Simulation summary

CrMoGe2O4 in R-3m (1/1 superlattice) was studied in DFT-r2SCAN, where its formation energy equals -1.50 eV/atom.